Relaxed structures from a DFT study of Mg on Si's site at the Si core of the basal 90° Shockley partial in SiC (P63mc)

They can include metastable forms and reference structures, such as a clean host or a free molecule. Learned potentials proposed many of the starting structures, and made any amorphous part.

The defect in the dipole's cell (C448MgSi447, charge +1, net moment 1 μB), relaxed in r2SCAN:
896
Lattice="19.5304 -20.1947 -1.4829 17.7455 20.1947 1.5496 0 0 12.3107" pbc="T T T"
C 7.009 -2.977 -0.083
Si 5.33 -2.252 -0.101
C 19.092 -17.97 -0.024
Si 20.894 -17.347 -0.028
C 20.978 -15.453 -0.005
C 15.685 -15.421 0.001
Si 17.459 -14.8 0.002
Si 22.772 -14.83 -0.001
C 17.497 -12.906 0.019
C 22.812 -12.924 0.024
Si 15.736 -12.271 0.021
Si 21.039 -12.289 0.023
Si 26.387 -12.322 0.045
C 10.428 -10.408 0.028
C 15.736 -10.392 0.037
C 21.051 -10.392 0.04
Si 13.963 -9.774 0.037
Si 19.272 -9.76 0.042
Si 24.618 -9.755 0.047
C 8.648 -7.946 0.006
Si 10.42 -7.351 0.039
C 31.809 -5.328 0.028
Si 6.933 -4.849 -0.032
Si 28.191 -4.605 0.043
C 33.717 -2.808 0.003
C 28.194 -2.633 0.026
Si 31.942 -2.158 -0.006
C 26.398 -10.403 0.05
C 13.942 -7.896 0.053
C 19.252 -7.862 0.058
C 24.616 -7.836 0.059
C 29.972 -7.835 0.051
Si 15.697 -7.256 0.06
Si 21.024 -7.233 0.061
Si 26.4 -7.192 0.06
C 10.412 -5.504 0.062
C 15.647 -5.372 0.082
C 20.974 -5.338 0.078
C 26.389 -5.266 0.07
Si 12.139 -4.815 0.084
Si 17.394 -4.727 0.084
Si 22.743 -4.698 0.082
C 12.085 -2.931 0.13
C 17.283 -2.834 0.105
C 22.637 -2.798 0.104
Si 15.485 -2.218 0.118
Si 20.803 -2.191 0.103
Si 26.299 -2.124 0.098
C 15.263 -0.333 0.145
C 20.602 -0.304 0.12
Si 18.781 0.324 0.117
Si 24.083 0.408 0.129
Si 10.32 -2.406 0.156
C 26.099 -0.206 0.182
Si 13.431 0.279 0.194
C 9.898 -0.573 0.452
C 8.308 -0.557 1.101
Si 7.889 -2.39 1.442
C 2.924 -0.318 1.418
Si 4.754 0.292 1.369
C 4.933 2.182 1.433
Si 6.775 2.765 1.439
Si 18.242 -17.331 1.52
C 23.653 -15.473 1.534
C 18.325 -15.44 1.537
Si 14.834 -14.77 1.542
Si 20.108 -14.812 1.538
Si 7.766 -7.345 1.539
C 7.778 -5.491 1.522
C 4.432 -2.874 1.45
C 31.014 -2.793 1.549
Si 2.708 -2.213 1.455
Si 34.658 -2.187 1.537
C 34.856 -0.291 1.504
Si 36.67 0.333 1.51
Si 31.419 0.393 1.499
C 31.574 2.279 1.533
Si 33.352 2.887 1.534
Si 28.189 3.054 1.543
C 6.818 4.673 1.495
Si 10.429 10.428 1.543
C 15.798 12.309 1.532
C 21.099 12.285 1.535
Si 17.582 12.932 1.53
Si 22.87 12.891 1.536
Si 12.241 12.964 1.528
C 17.64 14.825 1.51
C 22.906 14.766 1.513
Si 14.092 15.484 1.509
Si 19.431 15.453 1.504
C 19.547 17.35 1.474
Si 17.802 17.995 1.478
C 14.856 -12.889 1.558
C 20.149 -12.913 1.558
C 25.486 -12.95 1.577
Si 13.092 -12.262 1.56
Si 18.382 -12.282 1.561
Si 23.71 -12.3 1.568
C 13.088 -10.398 1.573
C 18.388 -10.392 1.577
C 23.724 -10.393 1.582
Si 11.314 -9.799 1.569
Si 16.614 -9.762 1.579
Si 21.942 -9.757 1.582
Si 27.291 -9.758 1.592
C 11.302 -7.939 1.579
C 16.59 -7.872 1.596
C 21.93 -7.851 1.597
C 27.296 -7.828 1.597
Si 13.055 -7.293 1.594
Si 18.353 -7.242 1.6
Si 23.709 -7.215 1.6
Si 29.082 -7.188 1.591
C 13.02 -5.42 1.619
C 18.299 -5.354 1.619
C 23.674 -5.309 1.614
C 29.097 -5.256 1.584
Si 9.542 -4.914 1.603
Si 14.754 -4.75 1.626
Si 20.057 -4.716 1.62
Si 25.456 -4.655 1.615
Si 30.933 -4.685 1.57
C 19.943 -2.821 1.638
C 25.385 -2.736 1.635
Si 18.131 -2.203 1.643
Si 23.519 -2.168 1.638
Si 29.23 -2.109 1.575
C 29.701 -0.326 1.626
Si 21.454 0.345 1.649
C 10.512 2.084 1.648
C 15.946 2.202 1.643
C 21.27 2.23 1.627
C 26.445 2.402 1.636
Si 12.306 2.767 1.645
Si 17.707 2.838 1.63
Si 23 2.887 1.631
C 12.239 4.67 1.602
C 17.62 4.726 1.604
C 22.931 4.764 1.6
C 28.173 4.897 1.578
Si 8.625 5.282 1.561
Si 14.022 5.329 1.599
Si 19.381 5.368 1.599
Si 24.672 5.437 1.591
Si 29.949 5.466 1.555
C 8.635 7.214 1.554
C 13.993 7.237 1.576
C 19.342 7.258 1.579
C 24.648 7.303 1.576
C 29.954 7.331 1.57
Si 12.204 7.859 1.568
Si 17.559 7.88 1.575
Si 22.871 7.899 1.576
Si 28.181 7.931 1.571
C 12.207 9.773 1.55
C 17.551 9.771 1.556
C 22.857 9.769 1.562
Si 15.776 10.406 1.551
Si 21.088 10.4 1.555
Si 26.397 10.388 1.567
C 9.557 -3.085 1.667
C 14.655 -2.857 1.655
Si 12.869 -2.259 1.678
C 17.934 -0.317 1.655
C 23.313 -0.277 1.667
Si 16.113 0.309 1.673
C 12.581 -0.377 1.76
Si 26.654 0.589 1.822
Si 10.706 0.186 1.891
Si 7.489 0.207 2.749
C 5.615 -0.359 2.88
Si 6.933 -4.849 3.046
C 7.009 -2.977 2.995
Si 5.329 -2.252 2.977
C 32.253 -0.268 3.034
Si 2.065 0.321 2.966
Si 28.96 0.563 2.968
C 7.683 2.104 2.969
C 2.234 2.212 2.989
Si 4.051 2.824 2.981
Si 5.927 5.328 3.035
C 14.971 14.84 3.05
C 20.286 14.809 3.047
Si 22.067 15.425 3.043
Si 16.774 15.465 3.045
C 16.885 17.364 3.022
C 19.098 -17.97 3.056
Si 20.897 -17.346 3.051
C 20.98 -15.452 3.073
C 15.687 -15.421 3.077
Si 17.462 -14.799 3.079
Si 22.773 -14.829 3.077
C 17.498 -12.906 3.096
C 22.812 -12.924 3.101
Si 15.736 -12.271 3.099
Si 21.04 -12.288 3.101
Si 26.387 -12.321 3.123
C 10.429 -10.405 3.107
C 15.736 -10.393 3.115
C 21.051 -10.391 3.117
C 26.398 -10.403 3.128
Si 13.964 -9.773 3.115
Si 19.272 -9.76 3.119
Si 24.618 -9.755 3.125
C 8.647 -7.945 3.084
C 13.942 -7.895 3.131
C 19.252 -7.862 3.136
C 24.615 -7.836 3.137
C 29.974 -7.836 3.131
Si 10.42 -7.351 3.117
Si 15.697 -7.256 3.138
Si 21.024 -7.233 3.139
Si 26.399 -7.191 3.138
C 10.412 -5.503 3.14
C 26.385 -5.267 3.148
C 31.814 -5.329 3.115
Si 28.184 -4.605 3.125
C 33.736 -2.817 3.087
C 28.177 -2.641 3.11
Si 31.972 -2.159 3.075
Si 34.044 0.351 3.054
C 34.201 2.241 3.069
C 29.004 2.401 3.086
Si 9.544 2.69 3.139
Si 30.776 2.957 3.078
C 9.527 4.623 3.118
C 14.939 4.708 3.144
C 20.282 4.738 3.14
C 25.55 4.842 3.135
C 30.809 4.824 3.092
Si 11.321 5.293 3.131
Si 16.711 5.353 3.138
Si 22.033 5.387 3.136
Si 27.302 5.492 3.109
C 11.311 7.216 3.109
C 16.673 7.251 3.117
C 21.999 7.27 3.117
C 27.293 7.345 3.113
Si 9.53 7.858 3.094
Si 14.885 7.87 3.112
Si 20.22 7.887 3.114
Si 25.52 7.925 3.114
C 9.537 9.781 3.083
C 14.883 9.77 3.093
C 20.208 9.769 3.097
C 25.509 9.781 3.106
Si 13.105 10.411 3.087
Si 18.437 10.405 3.092
Si 23.736 10.393 3.098
C 13.125 12.323 3.071
C 18.456 12.3 3.072
C 23.738 12.264 3.08
Si 14.918 12.942 3.068
Si 20.232 12.921 3.07
C 15.647 -5.372 3.16
C 20.974 -5.338 3.155
Si 12.139 -4.815 3.162
Si 17.394 -4.727 3.161
Si 22.743 -4.697 3.157
C 12.085 -2.931 3.208
C 17.283 -2.834 3.181
C 22.639 -2.796 3.171
Si 10.32 -2.406 3.234
Si 15.485 -2.218 3.195
Si 20.806 -2.19 3.174
Si 26.269 -2.102 3.189
C 15.263 -0.333 3.221
C 20.611 -0.304 3.182
Si 18.786 0.324 3.186
Si 24.097 0.387 3.236
C 13.25 2.17 3.195
C 18.617 2.215 3.169
C 23.883 2.266 3.173
Si 15.023 2.817 3.177
Si 20.365 2.854 3.163
Si 25.579 2.989 3.177
C 25.952 -0.217 3.324
Si 13.431 0.279 3.271
C 9.898 -0.573 3.53
C 8.308 -0.557 4.179
Si 4.753 0.292 4.448
C 4.432 -2.874 4.528
Si 7.889 -2.39 4.52
Si 2.707 -2.213 4.534
C 2.921 -0.318 4.498
C 29.627 -0.196 4.507
C 4.933 2.183 4.511
Si 6.775 2.765 4.517
C 17.995 19.892 4.532
Si 18.242 -17.332 4.599
C 23.653 -15.473 4.612
C 18.324 -15.441 4.615
Si 14.833 -14.771 4.619
Si 20.107 -14.813 4.616
C 14.856 -12.889 4.635
C 20.149 -12.913 4.636
Si 13.092 -12.264 4.637
Si 18.382 -12.282 4.638
Si 23.71 -12.3 4.645
Si 11.314 -9.798 4.648
Si 7.766 -7.345 4.617
C 7.778 -5.491 4.6
Si 30.926 -4.671 4.649
C 30.998 -2.765 4.624
Si 34.668 -2.188 4.619
Si 29.213 -2.066 4.613
C 34.881 -0.293 4.595
Si 36.682 0.334 4.595
Si 31.434 0.388 4.561
C 31.586 2.278 4.607
Si 33.363 2.887 4.611
Si 28.168 3.041 4.637
C 6.818 4.673 4.572
C 28.177 4.883 4.636
Si 8.625 5.282 4.638
Si 29.949 5.463 4.634
C 8.635 7.214 4.632
C 29.953 7.329 4.646
Si 12.205 7.859 4.646
Si 28.18 7.936 4.65
C 12.207 9.772 4.629
C 17.551 9.771 4.634
C 22.855 9.771 4.639
Si 10.43 10.428 4.622
Si 15.776 10.406 4.629
Si 21.087 10.401 4.633
Si 26.397 10.388 4.645
C 15.798 12.308 4.61
C 21.098 12.286 4.613
Si 17.582 12.932 4.607
Si 22.869 12.892 4.614
Si 12.243 12.963 4.611
C 17.64 14.825 4.587
C 22.906 14.767 4.591
Si 14.1 15.479 4.589
Si 19.431 15.453 4.582
C 19.548 17.35 4.552
Si 17.804 17.995 4.556
C 25.486 -12.95 4.655
C 13.088 -10.399 4.65
C 18.388 -10.393 4.655
C 23.724 -10.393 4.66
Si 16.613 -9.762 4.657
Si 21.941 -9.758 4.66
Si 27.291 -9.757 4.67
C 11.303 -7.938 4.657
C 16.59 -7.872 4.674
C 21.929 -7.852 4.675
C 27.296 -7.827 4.674
Si 13.055 -7.293 4.672
Si 18.353 -7.242 4.678
Si 23.707 -7.216 4.678
Si 29.082 -7.186 4.669
C 13.021 -5.42 4.696
C 18.299 -5.353 4.696
C 23.668 -5.312 4.691
C 29.095 -5.252 4.661
Si 9.541 -4.914 4.68
Si 14.754 -4.75 4.703
Si 20.057 -4.715 4.697
Si 25.448 -4.656 4.693
C 9.557 -3.084 4.744
C 14.656 -2.857 4.733
C 19.944 -2.819 4.711
C 25.362 -2.748 4.713
Si 18.132 -2.202 4.718
Si 23.5 -2.164 4.716
C 17.936 -0.316 4.727
C 23.252 -0.28 4.745
Si 16.114 0.31 4.748
Si 21.436 0.342 4.726
C 10.512 2.084 4.726
C 15.945 2.202 4.719
C 21.257 2.23 4.705
C 26.434 2.397 4.712
Si 12.306 2.767 4.722
Si 17.706 2.838 4.706
Si 22.988 2.884 4.706
C 12.239 4.67 4.679
C 17.619 4.725 4.68
C 22.924 4.764 4.678
Si 14.022 5.329 4.677
Si 19.381 5.367 4.675
Si 24.662 5.445 4.669
C 13.994 7.236 4.654
C 19.342 7.258 4.656
C 24.642 7.31 4.654
Si 17.559 7.88 4.653
Si 22.868 7.902 4.654
Si 12.87 -2.259 4.756
C 12.582 -0.377 4.837
Si 10.707 0.186 4.969
Si 26.647 0.559 4.954
Si 7.49 0.207 5.827
C 5.615 -0.359 5.958
Si 2.065 0.321 6.049
Si 28.831 0.566 5.964
C 7.683 2.104 6.046
C 19.091 -17.97 6.137
Si 20.893 -17.347 6.131
Si 6.933 -4.849 6.124
C 7.009 -2.977 6.072
Si 5.329 -2.252 6.055
C 32.242 -0.269 6.103
Si 34.037 0.35 6.129
C 2.233 2.212 6.069
C 34.202 2.24 6.147
C 29.008 2.411 6.15
Si 4.051 2.824 6.059
Si 30.769 2.953 6.15
Si 5.927 5.328 6.113
C 18.455 12.3 6.15
Si 14.919 12.941 6.147
Si 20.232 12.921 6.148
C 14.974 14.837 6.131
C 20.286 14.809 6.126
Si 22.067 15.425 6.121
Si 16.777 15.464 6.125
C 16.892 17.362 6.102
C 20.978 -15.453 6.151
C 15.684 -15.423 6.154
Si 17.459 -14.8 6.157
Si 22.772 -14.83 6.155
C 17.497 -12.907 6.174
C 22.812 -12.924 6.179
Si 15.735 -12.273 6.177
Si 21.039 -12.289 6.179
Si 26.387 -12.321 6.201
C 10.429 -10.408 6.183
C 15.736 -10.393 6.192
C 21.051 -10.393 6.195
C 26.398 -10.403 6.205
Si 13.963 -9.774 6.193
Si 19.272 -9.761 6.197
Si 24.618 -9.755 6.202
C 8.648 -7.946 6.162
C 13.942 -7.896 6.209
C 19.251 -7.863 6.214
C 24.614 -7.836 6.214
C 29.974 -7.836 6.208
Si 10.421 -7.351 6.195
Si 15.698 -7.256 6.216
Si 21.022 -7.234 6.216
Si 26.399 -7.19 6.215
C 10.412 -5.503 6.218
C 15.648 -5.372 6.237
C 20.971 -5.339 6.232
C 26.383 -5.266 6.224
C 31.811 -5.323 6.19
Si 12.14 -4.815 6.239
Si 17.395 -4.726 6.239
Si 22.738 -4.699 6.234
Si 28.179 -4.592 6.194
C 33.731 -2.815 6.162
C 28.165 -2.612 6.166
Si 31.966 -2.157 6.154
C 18.611 2.215 6.248
C 23.866 2.263 6.247
Si 9.545 2.69 6.216
Si 20.358 2.854 6.241
Si 25.561 2.989 6.236
C 9.528 4.623 6.196
C 14.939 4.708 6.221
C 20.279 4.738 6.218
C 25.543 4.844 6.208
C 30.811 4.824 6.166
Si 11.321 5.292 6.209
Si 16.712 5.353 6.216
Si 22.03 5.388 6.213
Si 27.299 5.482 6.179
C 11.311 7.216 6.187
C 16.674 7.25 6.194
C 21.997 7.271 6.195
C 27.293 7.338 6.185
Si 9.53 7.858 6.172
Si 14.886 7.87 6.19
Si 20.219 7.887 6.192
Si 25.519 7.923 6.191
C 9.536 9.781 6.161
C 14.883 9.769 6.171
C 20.207 9.769 6.175
C 25.51 9.78 6.184
Si 13.105 10.41 6.166
Si 18.437 10.405 6.17
Si 23.736 10.392 6.176
C 13.127 12.322 6.151
C 23.738 12.264 6.158
C 12.085 -2.931 6.285
C 17.285 -2.833 6.258
C 22.627 -2.8 6.25
Si 10.32 -2.406 6.312
Si 15.486 -2.218 6.273
Si 20.798 -2.189 6.252
Si 26.227 -2.089 6.261
C 15.265 -0.333 6.299
C 20.589 -0.303 6.261
Si 13.433 0.279 6.348
Si 18.777 0.324 6.264
Si 24.041 0.372 6.308
C 13.25 2.17 6.273
Si 15.024 2.817 6.255
C 25.819 -0.232 6.397
C 9.898 -0.573 6.608
C 8.309 -0.557 7.257
C 29.619 -0.206 7.479
Si 4.754 0.292 7.526
C 4.433 -2.874 7.606
Si 7.889 -2.389 7.598
Si 2.708 -2.213 7.612
C 2.924 -0.318 7.577
Si 31.398 0.384 7.617
C 4.933 2.182 7.589
Si 6.775 2.765 7.595
C 19.548 17.35 7.632
Si 17.804 17.995 7.637
C 17.995 19.892 7.619
Si 18.231 -17.334 7.678
C 23.653 -15.474 7.69
C 18.32 -15.442 7.693
Si 14.828 -14.774 7.696
Si 20.104 -14.814 7.694
C 14.854 -12.892 7.713
C 20.148 -12.914 7.714
C 25.486 -12.95 7.732
Si 13.091 -12.266 7.715
Si 18.381 -12.283 7.716
Si 23.71 -12.3 7.723
C 13.088 -10.401 7.728
C 18.388 -10.393 7.733
C 23.723 -10.394 7.737
Si 11.314 -9.8 7.725
Si 16.613 -9.762 7.734
Si 21.94 -9.759 7.737
Si 27.29 -9.757 7.747
C 11.303 -7.94 7.734
Si 7.766 -7.345 7.694
Si 13.055 -7.293 7.749
Si 29.08 -7.186 7.743
C 7.778 -5.491 7.677
C 29.09 -5.251 7.731
Si 30.921 -4.669 7.725
C 30.988 -2.767 7.7
Si 34.657 -2.186 7.698
Si 29.202 -2.062 7.668
C 34.852 -0.29 7.682
Si 36.667 0.334 7.678
C 31.58 2.274 7.677
Si 33.354 2.884 7.687
Si 28.162 3.041 7.696
C 6.818 4.673 7.65
C 28.175 4.882 7.707
Si 8.625 5.282 7.716
Si 24.662 5.443 7.745
Si 29.947 5.461 7.708
C 8.635 7.214 7.71
C 13.994 7.236 7.732
C 19.342 7.258 7.734
C 24.643 7.308 7.733
C 29.953 7.327 7.722
Si 12.205 7.859 7.724
Si 17.559 7.88 7.731
Si 22.868 7.901 7.732
Si 28.18 7.932 7.725
C 12.207 9.772 7.706
C 17.551 9.771 7.712
C 22.856 9.771 7.717
Si 10.43 10.428 7.699
Si 15.776 10.406 7.707
Si 21.087 10.401 7.711
Si 26.397 10.388 7.723
C 15.799 12.308 7.689
C 21.098 12.286 7.691
Si 17.583 12.932 7.686
Si 22.87 12.891 7.692
Si 12.242 12.966 7.687
C 17.641 14.825 7.667
C 22.906 14.767 7.669
Si 14.098 15.48 7.666
Si 19.432 15.453 7.66
C 16.59 -7.872 7.752
C 21.927 -7.854 7.752
C 27.294 -7.828 7.751
Si 18.353 -7.242 7.755
Si 23.704 -7.219 7.755
C 13.021 -5.42 7.774
C 18.299 -5.353 7.774
C 23.663 -5.316 7.769
Si 9.542 -4.914 7.758
Si 14.754 -4.75 7.781
Si 20.057 -4.715 7.776
Si 25.442 -4.664 7.768
C 9.557 -3.085 7.822
C 14.656 -2.857 7.81
C 19.944 -2.819 7.793
C 25.344 -2.762 7.789
Si 12.87 -2.259 7.833
Si 18.132 -2.201 7.799
Si 23.485 -2.166 7.794
C 17.934 -0.315 7.81
C 23.203 -0.284 7.825
Si 16.114 0.31 7.829
Si 21.41 0.341 7.807
C 10.512 2.084 7.803
C 15.945 2.202 7.798
C 21.251 2.231 7.784
C 26.422 2.403 7.764
Si 12.307 2.767 7.8
Si 17.705 2.838 7.785
Si 22.982 2.887 7.776
C 12.239 4.67 7.757
C 17.619 4.725 7.759
C 22.922 4.766 7.755
Si 14.022 5.329 7.755
Si 19.381 5.367 7.754
C 12.583 -0.376 7.915
Si 26.612 0.554 7.936
Si 10.707 0.186 8.046
Si 7.49 0.207 8.905
Si 28.794 0.544 8.93
C 5.616 -0.36 9.035
C 7.009 -2.977 9.15
Si 5.33 -2.252 9.133
Si 2.064 0.321 9.125
C 7.684 2.104 9.124
C 2.232 2.212 9.146
Si 4.05 2.824 9.137
C 19.089 -17.971 9.212
Si 20.892 -17.347 9.207
C 20.977 -15.453 9.229
C 15.678 -15.424 9.233
Si 17.455 -14.802 9.234
Si 22.772 -14.83 9.232
C 8.648 -7.947 9.239
Si 6.933 -4.849 9.202
C 33.715 -2.807 9.239
C 28.14 -2.644 9.223
Si 31.941 -2.152 9.235
C 32.164 -0.258 9.2
Si 33.994 0.353 9.218
C 34.184 2.24 9.229
C 28.996 2.387 9.204
Si 30.754 2.947 9.216
C 30.805 4.819 9.24
Si 5.927 5.328 9.191
Si 9.53 7.858 9.249
C 9.536 9.781 9.238
C 14.882 9.77 9.249
Si 13.105 10.411 9.243
Si 18.437 10.405 9.248
C 13.125 12.325 9.228
C 18.456 12.3 9.228
C 23.738 12.263 9.235
Si 14.918 12.942 9.225
Si 20.232 12.921 9.226
C 14.971 14.84 9.209
C 20.286 14.809 9.204
Si 22.067 15.424 9.199
Si 16.774 15.466 9.203
C 16.884 17.365 9.181
C 17.496 -12.908 9.252
C 22.811 -12.924 9.257
Si 15.735 -12.272 9.254
Si 21.039 -12.289 9.256
Si 26.387 -12.322 9.278
C 10.429 -10.41 9.261
C 15.736 -10.393 9.269
C 21.051 -10.393 9.273
C 26.397 -10.403 9.283
Si 13.963 -9.774 9.27
Si 19.271 -9.761 9.275
Si 24.617 -9.756 9.28
C 13.942 -7.896 9.286
C 19.251 -7.863 9.291
C 24.612 -7.839 9.291
C 29.972 -7.834 9.284
Si 10.421 -7.352 9.272
Si 15.697 -7.256 9.293
Si 21.023 -7.234 9.294
Si 26.395 -7.194 9.293
C 10.412 -5.504 9.295
C 15.648 -5.372 9.315
C 20.972 -5.339 9.311
C 26.376 -5.273 9.301
C 31.806 -5.321 9.267
Si 12.14 -4.816 9.317
Si 17.395 -4.726 9.317
Si 22.74 -4.699 9.315
Si 28.169 -4.604 9.262
C 17.285 -2.833 9.338
C 22.631 -2.799 9.338
Si 20.799 -2.189 9.336
Si 26.225 -2.119 9.319
C 18.613 2.215 9.329
C 23.87 2.266 9.32
Si 9.545 2.69 9.294
Si 15.023 2.817 9.333
Si 20.359 2.855 9.321
Si 25.57 2.989 9.287
C 9.528 4.623 9.273
C 14.939 4.708 9.3
C 20.28 4.739 9.298
C 25.547 4.839 9.286
Si 11.321 5.292 9.287
Si 16.712 5.353 9.294
Si 22.031 5.389 9.291
Si 27.305 5.478 9.256
C 11.311 7.215 9.265
C 16.673 7.251 9.273
C 21.998 7.271 9.274
C 27.294 7.335 9.261
Si 14.885 7.87 9.268
Si 20.22 7.887 9.27
Si 25.521 7.922 9.269
C 20.207 9.769 9.253
C 25.51 9.779 9.262
Si 23.737 10.392 9.254
C 12.085 -2.931 9.363
Si 10.32 -2.406 9.389
Si 15.486 -2.218 9.351
C 15.264 -0.333 9.378
C 20.59 -0.303 9.353
C 25.795 -0.249 9.405
Si 13.432 0.279 9.427
Si 18.776 0.324 9.35
Si 24.007 0.379 9.357
C 13.25 2.17 9.351
C 9.898 -0.573 9.685
C 8.309 -0.557 10.334
C 29.404 -0.253 10.472
Si 4.754 0.292 10.603
C 4.432 -2.874 10.684
Si 7.889 -2.39 10.675
Si 2.708 -2.213 10.689
Si 29.161 -2.08 10.724
C 2.924 -0.318 10.653
C 34.85 -0.291 10.749
Si 31.283 0.412 10.712
C 4.934 2.182 10.667
Si 6.775 2.765 10.673
C 6.818 4.673 10.728
C 17.64 14.825 10.744
C 22.906 14.766 10.746
Si 14.091 15.485 10.743
Si 19.431 15.453 10.738
C 19.547 17.351 10.709
Si 17.802 17.996 10.714
C 17.993 19.891 10.694
Si 18.231 -17.333 10.752
C 23.653 -15.474 10.767
C 18.32 -15.442 10.77
Si 14.83 -14.767 10.776
Si 20.104 -14.814 10.771
C 14.858 -12.886 10.791
C 20.148 -12.914 10.791
C 25.486 -12.95 10.81
Si 13.092 -12.266 10.792
Si 18.381 -12.283 10.793
Si 23.71 -12.3 10.801
C 13.088 -10.401 10.805
C 18.388 -10.393 10.81
C 23.724 -10.394 10.815
Si 11.314 -9.8 10.802
Si 16.613 -9.762 10.812
Si 21.941 -9.758 10.815
Si 27.29 -9.758 10.825
C 11.303 -7.94 10.812
C 16.589 -7.872 10.829
C 21.929 -7.852 10.83
C 27.294 -7.829 10.829
Si 7.766 -7.345 10.772
Si 13.055 -7.293 10.826
Si 18.353 -7.242 10.833
Si 23.707 -7.217 10.833
Si 29.079 -7.186 10.821
C 7.779 -5.491 10.755
C 23.669 -5.313 10.849
C 29.087 -5.251 10.808
Si 9.542 -4.914 10.835
Si 30.915 -4.667 10.801
C 30.969 -2.758 10.776
Si 34.654 -2.186 10.772
Si 36.665 0.333 10.75
C 31.544 2.284 10.763
C 26.445 2.368 10.83
Si 33.333 2.882 10.767
Si 28.204 3.006 10.793
C 12.239 4.67 10.835
C 17.619 4.726 10.838
C 22.928 4.766 10.834
C 28.173 4.865 10.777
Si 8.625 5.282 10.794
Si 14.022 5.329 10.833
Si 19.381 5.368 10.833
Si 24.669 5.439 10.824
Si 29.947 5.453 10.788
C 8.635 7.214 10.787
C 13.993 7.237 10.809
C 19.342 7.258 10.812
C 24.646 7.304 10.811
C 29.952 7.323 10.8
Si 12.204 7.859 10.801
Si 17.559 7.88 10.808
Si 22.87 7.9 10.81
Si 28.181 7.929 10.802
C 12.206 9.772 10.784
C 17.551 9.771 10.79
C 22.857 9.769 10.795
Si 10.429 10.429 10.776
Si 15.776 10.406 10.785
Si 21.088 10.4 10.788
Si 26.398 10.387 10.8
C 15.798 12.309 10.766
C 21.099 12.285 10.768
Si 17.583 12.932 10.763
Si 22.87 12.891 10.769
Si 12.24 12.968 10.764
C 13.021 -5.42 10.852
C 18.299 -5.353 10.852
Si 14.754 -4.75 10.859
Si 20.057 -4.715 10.854
Si 25.451 -4.662 10.851
C 9.557 -3.085 10.899
C 14.655 -2.857 10.888
C 19.943 -2.82 10.874
C 25.371 -2.747 10.88
Si 12.87 -2.259 10.911
Si 18.131 -2.202 10.878
Si 23.502 -2.167 10.879
C 17.933 -0.316 10.892
C 23.253 -0.278 10.918
Si 16.113 0.309 10.908
Si 21.428 0.343 10.895
Si 26.468 0.559 10.866
C 10.512 2.084 10.881
C 15.945 2.202 10.877
C 21.262 2.231 10.864
Si 12.306 2.767 10.878
Si 17.706 2.838 10.864
Si 22.991 2.89 10.854
C 12.582 -0.377 10.993
Si 10.707 0.186 11.124
Si 7.49 0.207 11.982
C 5.616 -0.36 12.113
C 32.162 -0.26 12.244
Si 2.064 0.321 12.2
C 7.684 2.104 12.202
C 2.233 2.212 12.222
Si 4.05 2.824 12.214
Mg 28.769 0.443 12.301
Si 33.997 0.353 12.275
C 34.183 2.24 12.3
C 28.985 2.488 12.336
Si 30.729 2.957 12.315
C 30.816 4.833 12.327
Si 5.927 5.328 12.268
Si 27.316 5.473 12.335
C 11.311 7.216 12.342
C 27.298 7.331 12.34
Si 9.53 7.858 12.327
Si 14.885 7.87 12.345
Si 20.22 7.887 12.348
Si 25.524 7.92 12.346
C 9.536 9.781 12.315
C 14.883 9.769 12.326
C 20.208 9.769 12.33
C 25.512 9.778 12.34
Si 13.105 10.411 12.32
Si 18.437 10.405 12.325
Si 23.738 10.391 12.331
C 13.126 12.323 12.304
C 18.456 12.3 12.305
C 23.739 12.262 12.313
Si 14.918 12.943 12.301
Si 20.233 12.92 12.303
C 14.97 14.842 12.284
C 20.286 14.809 12.281
Si 22.067 15.424 12.276
Si 16.773 15.466 12.279
C 16.882 17.365 12.256
C 13.25 2.17 12.429
C 18.617 2.215 12.406
C 23.891 2.273 12.398
Si 9.545 2.69 12.372
Si 15.023 2.817 12.411
Si 20.365 2.855 12.399
Si 25.595 2.978 12.396
C 9.528 4.623 12.351
C 14.939 4.708 12.377
C 20.282 4.738 12.375
C 25.56 4.828 12.36
Si 11.32 5.293 12.364
Si 16.711 5.353 12.372
Si 22.034 5.388 12.37
C 16.673 7.251 12.35
C 21.999 7.27 12.351
C 17.994 19.891 13.766
